Computed values

At the rev-vdW-DF2 level, B in a subsurface interstitial site below the Si-terminated (021) surface of C49-TiSi2 (axes a < c < b, 1.2 B atoms/nm², most stable site 2.37 to 4.73 Å deep) (remark: the real surface would probably be partly covered by its own adatoms; a host atom moved far off its site) shows a maximum relaxation distance of any host atom of 1.35 angstrom and a host-lattice distortion energy E_dist of 2.17 eV.
At the rev-vdW-DF2//r2SCAN+rVV10 level, the reaction H2(g) + CH3* → H* + CH4(g) (exchange with a surface group; the molecule's H atom bonds to the surface group's C atom, and the rest of the molecule stays on the surface) at a surface Ga atom on otherwise clean GaP(110) surface (H adsorbed on a neighboring P atom, simulation cell of 1.25 nm²) (remark: not checked against measurements) shows a barrier height measured from the separated reactants of 1.22 eV and a backward activation energy from the adsorbed product complex of 1.40 eV.
According to RPBE on r2SCAN geometries, interstitial W in Ta4N3 (I4/mmm) (vacancy-ordered rock-salt structure) (remark: not checked against measurements) has a dissolution energy of W, referenced to bulk W of 8.73 eV.
According to DFT-PBEsol, wurtzite-type ZnO containing 4.17 at.% substitutional selenium on an anion basis (stress-free Zn48O46Se2 supercell, coherent polarization reversal via the layered hexagonal structure) (remark: not checked against measurements) has a polarization switching barrier of 153.0 meV per formula unit, an energy of the switched state referenced to the as-built state, dopants staying on the same sites of 0.0 meV per formula unit and a P_s along c (ΔP/2) of 83.6 μC cm⁻².
According to rev-vdW-DF2, the reaction Ir(cyclo[C(CH2)CHCHCHCH])* → Ir* + cyclo[C(CH2)CHCHCHCH]* on Ir(211) precovered with 3.7 O per nm² (1.09 nm² cell) (remark: the barrier may be far too high, as the path may not begin at the reactant's lowest pose; the layer rearranges into a higher form than its reference, and a lower one may exist; DFT didn't follow the whole path) has a stretched Ir-C bond length in the TS geometry (bond breaking) of 2.43 angstrom, a ν‡ (magnitude of the imaginary frequency, fixed slab) of 72 cm-1, a net QTAIM charge on the adsorbate in the transition state of -0.10 e and a ΔZPE‡ (forward) of -0.09 eV.
At the one-shot HSE06 on r2SCAN+rVV10 orbitals and geometries level, an antipolar o-HfO2 (001) film (Pbca, freestanding, 6 cation layers thick) (hkl with respect to a = 10.0 Å, b = 5.2 Å, c = 5.0 Å, bare surfaces, 1 Al on Hf sites and 1 interstitial H per 52 Å² supercell, dopants in the first cation layer) (remark: not checked against measurements) shows a solution energy (corundum and H2O consumed, monoclinic HfO2 formed) of -0.923 eV per Al.
At the DFT-r2SCAN level, H_i near the nitrided SiO2/4H-SiC(11-20) interface (4.9 Å inside a-SiO2 from interface 2, coordinated by 1 O (q = +1) or 1 Si (q = -1)) (remark: one site in one model; a metastable level in HSE06; its depth differs with its charge; the same calculation in HSE06 missed its lab check) shows a (0/-1) charge transition level above the VBM of 4H-SiC of 1.21 eV.
At the rev-vdW-DF2 level, an ordered monolayer of the alkene C10H20 (Si-H* + R-CH=CH2 → Si-CH2CH2R*, R = octyl) on Si(110) surface whose outermost atoms are each bonded to one terminal H (coverage 4.79 molecules nm⁻², 2 per surface cell) shows a number of gauche defects in the tails of 0 per cell, an average number of bonds formed with the substrate of 1 per molecule and an average C–Si bond length (molecule–surface) of 1.92 angstrom.
At the r2SCAN on HSE06 geometries level, the complex formed by a substitutional N dopant and a substitutional Ga dopant in Ge (at the measured lattice, charge -1, spin 1/2, about C3v symmetry, nucleus: Ge with 4 Ge at 2.45 to 2.47 Å, 6.36 Å from the atom with the most spin, mean of 6 alike) (remark: the cell is far too small for this state; sensitive to the k-mesh) shows a net spin within the atom's Voronoi cell of 0.013 electrons.
According to DFT-HSE06, V_Ge near the interface of HfO2 over SiO2 on Si0.75Ge0.25(001) biaxially strained to Si (7.3 Å into the Si0.75Ge0.25 from interface 4, the lower (001) face of Si0.75Ge0.25 against SiO2, at a site bonded to 1 Ge + 3 Si, Fermi level at the VBM of Si0.75Ge0.25, against Ge) (remark: one site in one model; the defect moves or rebonds away from this site; not converged with the cell's size; not checked against measurements) has a formation energy of the -1 charge state of 3.69 eV and a formation energy of the -2 charge state of 4.27 eV.
According to r2SCAN on HSE06 geometries, Ge on La's site next to interstitial H in hexagonal La2O3 (P-3m1) (charge +1, spin 1/2, about Cs symmetry, nucleus: La with 7 O at 2.34 to 2.66 Å, 3.45 Å from the atom with the most spin) (remark: this charge is never the stable one) has a net spin within the atom's Voronoi cell of 0.005 electrons.
At the ωB97X-D3(BJ) level, the TS of the ligand exchange GeH2(CH3)2(g) + Al(CH3)3(g) → GeH(CH3)3(g) + AlH(CH3)2(g) (singlet-state reaction) shows a distance between the Ge and H atoms of the bond being broken of 1.82 angstrom, a Mayer bond index of the breaking Ge···H bond of 0.36, a distance between the Al and C atoms of the bond being broken of 2.08 angstrom, a Mayer bond index of the breaking Al···C bond of 0.70, a length of the developing germanium–carbon bond of 2.42 angstrom and a forming-bond Ge-C Mayer BO of 0.44.
According to DFT (LDA), a perovskite (BaZrO3)_8 cell with Al occupying 1 and Nb occupying 1 of the Zr positions (lowest-energy config. found, stress = 0, SG P4/m, pseudocubic a ≤ b ≤ c) (remark: the same calculation in r2SCAN+rVV10 missed its lab check; its symmetry isn't settled) has a soft phonon frequency for polarization along a of 95 cm-1, a soft-mode frequency ω_s in the b direction of 95 cm-1, a soft-mode frequency ω_s in the c direction of 100 cm-1, a relative contribution of the soft mode to the lattice dielectric constant along a of 0.20, a ratio of the soft-mode dielectric strength to the ionic permittivity along b of 0.20 and a proportion of the ionic dielectric response along c arising from the soft phonon of 0.58.
At the DFT-r2SCAN level, an H atom (neighbours Ga at 1.53 Å (which has 3 O); nearest O at 2.33 and 2.36 Å) at an O vacancy holding one H (charge 0; as H on metal; the missing O was bonded to 2 In and 2 Ga; nearest metals Ga at 2.0 Å, In at 2.1 Å, Ga at 2.2 Å, In at 2.2 Å and Zn at 3.4 Å) in amorphous In-Ga-Zn-O (In:Ga:Zn = 2:3:1) (remark: a learned potential made the glass; it may ionize in a larger cell; this form is never the stable one in HSE06) shows a s-projected atomic spin population (PAW sphere) of 0.016 electrons.
At the rev-vdW-DF2 level, the band of the antisymmetric N-C stretch of CH3 bonded to N (the highest in wavenumber of 3 such; one mode per cell) at the reacting site after the step Ti(NMe2)4 → Ti(NMe2)3* + NMe2* on clean Ru(0001) surface (supercell cross-section 1.0 nm²) (remark: such values missed their lab check in r2SCAN+rVV10; the product may have lower forms) shows a harmonic frequency of 1144 cm-1.
According to r2SCAN on r2SCAN+rVV10 geometries, an unsupported 6-cation-layer ZrO2 (001) slab cleaved from the monoclinic P21/c phase (p(2×1), clean surfaces, 1 substitutional Ca at Zr sites with 1 O vacancy per 54 Å² cell, dopants in the surface cation layer) (remark: the same calculation in r2SCAN+rVV10 missed its lab check; the doped film is only metastable with the dopants in the middle) has a Ca dopant segregation energy referenced to the mid-film position, negative for favorable segregation of -1.669 eV per Ca.